[MS-PBEl] HfRhSi, (100) film, about 13 Å thick, with Nb for the outermost Hf: magnetic moment = 0.07 μB/atom
[BEEF-vdW] Ca6AuZn5 in Cmmm, (100) surface, 7.7 Å film: work function = 3.26 eV